Simulation summary

formula & space group & case & functional & result \\
\hline
trigonal Ga4AsSb3 & P3m1, no. 156 & neutral As on the Sb site (As(Sb)) (site 1 of 3), supercell of 32 atoms & PBE & avg. 1NN radial relaxation around the defect (+ outward, − inward) -0.118 Å; maximum host-atom displacement Δr_max 0.161 Å \\
Ti2AlN & P63/mmc & - & vdW-DF-C09 & density of states N(E) averaged over approximately EF ± 0.4 eV 0.443 states/eV per atom \\